First-principles data

According to DFT (r2SCAN), Si on N's site in wurtzite AlN in P63mc (net spin 1 μB at charge +4 and 2 μB at charge +3) (remark: it has rearranged away from the named sites; one charge is never the lowest (negative U); an unsure charge correction; this method missed its lab check) has a (4+/3+) defect level above the top of the valence band of 0.43 eV and a (4+/3+) defect level below the bottom of the conduction band of 4.47 eV.